Computed values

At the DFT (PBEsol) level, the sodium actinium yttrium selenide Na₂AcYSe₄ in No. 10 shows a theoretical largest energy gap near the Fermi level of 1.959 eV and a theoretical E_LUMO − E_HOMO of 1.959 eV.